DFT results

Q: What does r²SCAN+SOC give for LaPd2Au (001) (Pmma) (20.5-Å-thick slab)?
A: The DOS near EF (about ±0.2 eV) is 0.353 states/eV per atom.

Task: estimate the SG4 result for beta-polonium (10-11) (13.1-Å-thick slab).
Answer: DOS near EF (about ±0.2 eV) 0.544 states/eV per atom

Task: estimate the HSE06 result for Mn2ZnC (R3m).
Answer: DOS near EF (about ±0.2 eV) 0.235 states/eV per atom, spin polarization P close to the Fermi level -12.67 % and largest atomic spin magnetic moment 2.816 μB

Q: What does SCAN+rVV10 give for HfZrSbAs (11-20) (P-6m2) (9.7-Å-thick slab)?
A: The DOS near EF (about ±0.2 eV) is 0.465 states/eV per atom.

Task: estimate the HISS result for the (110) surface of TiNb2CN2 (I4/mmm) (6.5 Å film).
Answer: DOS near EF (about ±0.2 eV) 0.255 states/eV per atom

Q: What does LDA give for ScNiSn (110) (F-43m) (10.8-Å-thick slab)?
A: The DOS near EF (about ±0.2 eV) is 0.731 states/eV per atom.

Task: estimate the GGA-PBEsol result for a (100) slab of Ba2Ag (t ≈ 12 Å, outermost Ag atoms replaced with Cd).
Answer: DOS near EF (about ±0.2 eV) 1.135 states/eV per atom

Q: What does AM05 give for Co2AuCu3Sn6 (11-20) (P312) (3.5-Å-thick slab)?
A: The DOS near EF (about ±0.2 eV) is 0.893 states/eV per atom.

Q: What does rev-vdW-DF2 give for hafnium diantimonide (010) (Pnnm) (11.2-Å-thick slab) (remark: doubtful)?
A: The DOS near EF (about ±0.2 eV) is 0.443 states/eV per atom.

Q: What does rMS-RPBEl give for the (11-20) surface of HfTaSi2C4 (P3m1) (8.1 Å film)?
A: The DOS near EF (about ±0.2 eV) is 0.152 states/eV per atom.

Q: What does vdW-DF3-opt1 give for Ta2WCo9 (0001) (P-3m1) (18.6-Å-thick slab)?
A: The DOS near EF (about ±0.2 eV) is 1.184 states/eV per atom.

Task: estimate the r²SCAN result for the (10-10) surface of CaCuSn (P-62m) (19.1 Å film).
Answer: DOS near EF (about ±0.2 eV) 0.467 states/eV per atom

Q: What does WC give for TaMo (I4/mmm)?
A: The DOS near EF (about ±0.2 eV) is 0.589 states/eV per atom.

Q: What does LDA give for PtAuAg2 (010) (C2/m) (4.2-Å-thick slab) (remark: doubtful)?
A: The DOS near EF (about ±0.2 eV) is 0.475 states/eV per atom.

Q: What does MS-B86bl give for NdRu2P2 (I4/mmm) (remark: not the ground state)?
A: The DOS near EF (about ±0.2 eV) is 1.325 states/eV per atom, the spin polarization P close to the Fermi level is 71.62 % and the largest atomic spin magnetic moment is 2.950 μB.

Q: What does HSE06 give for the (10-10) surface of TaIrAl (P-62m) (6.4 Å film)?
A: The DOS near EF (about ±0.2 eV) is 0.532 states/eV per atom.

Q: What does LDA give for the (100) surface of RbCuFCl2 (I4/mcm) (7.3 Å film) (remark: doubtful: the k-mesh, or the interpolation on it, may be too coarse)?
A: The DOS near EF (about ±0.2 eV) is 0.201 states/eV per atom.

Q: What does HSE06 give for Pd5Se4 (010) (P2_1/c) (4.6-Å-thick slab)?
A: The DOS near EF (about ±0.2 eV) is 0.551 states/eV per atom.

Task: estimate the LDA result for PdAl4Si (110) (I4_1/amd) (4.2-Å-thick slab).
Answer: DOS near EF (about ±0.2 eV) 0.421 states/eV per atom

Task: estimate the GGA-PBEsol result for Hf2CSi (11-20) (P6_3/mmc) (6.5-Å-thick slab) (remark: doubtful).
Answer: DOS near EF (about ±0.2 eV) 0.582 states/eV per atom

Q: What does vdW-DF3-opt2 give for MgYScAl (F-43m)?
A: The DOS near EF (about ±0.2 eV) is 0.661 states/eV per atom and the avg. Fermi velocity vF is 3.088 10⁵ m/s.

Task: estimate the optPBE-vdW result for Ca2N2I (C2/c).
Answer: DOS near EF (about ±0.2 eV) 0.437 states/eV per atom

Q: What does GAM give for a (110) film of ScAuAg (about 7 Å thick)?
A: The DOS near EF (about ±0.2 eV) is 0.771 states/eV per atom.

Task: estimate the GGA-PBEsol result for AgCu3Al3 (R3m).
Answer: DOS near EF (about ±0.2 eV) 0.305 states/eV per atom